* low-density a-InGaZnO4 model with ρ = 5.53 g·cm⁻³, Ga atom (bonded to 4 O; 3.54 Å from the defect) at interstitial H (charge -1; as a hydroxyl; nearest metals Zn at 2.4 Å, Zn at 2.4 Å, Ga at 2.5 Å, In at 2.9 Å and Ga at 2.9 Å): LAK on r²SCAN geometries (remark: such values missed their lab check; a learned potential made the glass; metals trap two of the electrons, and in HSE06 such forms are almost never as stable as charge +1; includes a lasting rearrangement of the glass) ⁷¹Ga quadrupole coupling C_Q (eQV_zz/h) 13.8 MHz
* amorphous Ga2O3, Ga atom (bonded to 4 O; 3.81 Å from the defect) at an O vacancy holding two H (charge +2; as one H on metal and a hydroxyl; the missing O was bonded to 3 Ga; nearest metals Ga at 1.8 Å, Ga at 1.9 Å, Ga at 2.4 Å, Ga at 3.1 Å and Ga at 3.5 Å): DFT-r2SCAN (remark: such values missed their lab check; a learned potential made the glass) ⁷¹Ga quadrupole coupling C_Q (eQV_zz/h) 13.2 MHz, asymmetry parameter of the nuclear quadrupole interaction 0.48
* amorphous oxide with a metal composition of In:Ga:Zn = 1:3:2, Ga atom (bonded to 4 O; 3.31 Å from the defect) at an O vacancy holding one H (charge -1; as H on metal; the missing O was bonded to 2 In and 1 Ga; nearest metals In at 1.4 Å, In at 1.8 Å, Ga at 2.3 Å, Zn at 3.4 Å and Zn at 3.4 Å): DFT-r2SCAN (remark: such values missed their lab check; a learned potential made the glass; metals trap two of the electrons, and in HSE06 such forms are almost never as stable as charge +1) ⁷¹Ga quadrupole coupling C_Q (eQV_zz/h) 17.7 MHz, asymmetry parameter of the nuclear quadrupole interaction 0.87
* amorphous In-Ga-Zn oxide (In:Ga:Zn = 2:2:1), Ga atom (bonded to 5 O at 1.86 to 2.06 Å) (the 2nd highest in coupling of 3 such), defect-free, quenched sample 5: LAK on r²SCAN geometries (remark: such values missed their lab check; a learned potential made the glass) ⁷¹Ga quadrupole coupling C_Q (eQV_zz/h) -12.4 MHz
* amorphous InGaO_x (In/Ga = 1/5), Ga atom (bonded to 4 O; to 5 O without the defect; 2.58 Å from the defect) at an O vacancy (charge +2; the missing O was bonded to 3 Ga; nearest metals Ga at 2.1 Å, Ga at 2.6 Å, Ga at 2.7 Å, Ga at 3.1 Å and Ga at 3.4 Å): LAK on r²SCAN geometries (remark: such values missed their lab check; a learned potential made the glass; includes a lasting rearrangement of the glass) ⁷¹Ga quadrupole coupling C_Q (eQV_zz/h) 16.6 MHz
* amorphous GaZnO_x (Ga/Zn = 1/2), Ga atom (bonded to 4 O; 3.84 Å from the defect) at interstitial H (charge +1; as a hydroxyl; nearest metals Ga at 2.4 Å, Zn at 2.5 Å, Zn at 2.5 Å, Zn at 2.6 Å and Zn at 2.8 Å): DFT-r2SCAN (remark: such values missed their lab check; a learned potential made the glass; includes a lasting rearrangement of the glass) ⁷¹Ga quadrupole coupling C_Q (eQV_zz/h) 8.6 MHz, asymmetry parameter of the nuclear quadrupole interaction 0.40
* amorphous oxide with a metal composition of In:Ga:Zn = 4:2:3, Ga atom (bonded to 4 O at 1.78 to 1.92 Å), undefected host, quenched structure no. 4: LAK on r²SCAN geometries (remark: such values missed their lab check; a learned potential made the glass) ⁷¹Ga quadrupole coupling C_Q (eQV_zz/h) -25.2 MHz
* amorphous In-Ga-Zn oxide (In:Ga:Zn = 1:1:2), Ga atom (with a share of the trapped electrons; neighbours O at 1.86, 1.92 and 1.96 Å; nearest metal Zn at 2.57 Å; 1.54 Å from the defect) at an O vacancy (charge 0; the missing O was bonded to 1 Ga and 2 Zn; nearest metals Ga at 1.5 Å, Zn at 1.6 Å, Zn at 2.0 Å, Zn at 3.5 Å and Zn at 3.6 Å): LAK on r²SCAN geometries (remark: such values missed their lab check; a learned potential made the glass) ⁷¹Ga quadrupole coupling C_Q (eQV_zz/h) -21.5 MHz, asymmetry parameter of the nuclear quadrupole interaction 0.48